First-principles data

According to SevenNet-0 (machine-learned potential), Mo₆PtNi in P4/mmm, #123 (remark: doubtful: it relaxed to a cell whose proportions differ from the given one's by over 8%) has an atomic volume of 15.3 A^3/atom. At the PBE+D4 level, In₂Ga₂Se₃Te in P3m1, #156 shows an atomic volume of 28.1 A^3/atom. According to rev-vdW-DF2, W₂Nb₂Se₃Te₅ in P3m1, #156 has an atomic volume of 24.2 A^3/atom. According to GFN1-xTB (tight binding), W₂S₃Se in P2₁/m, #11 has an atomic volume of 17.5 A^3/atom.